DFT results

Compound & Symmetry & Functional & 2p orbital population per O atom (occupied states) & Occupied O 2p band centre relative to the VBM [eV] & 3p orbital population per Cl atom (occupied states) & Occupied Cl 3p band centre relative to the VBM [eV] \\
\hline
C14H8Cl2CuO4 & P2_1/c, No. 14 & r2SCAN+rVV10 & 4.7 & -4.66 & 5.1 & -3.63 \\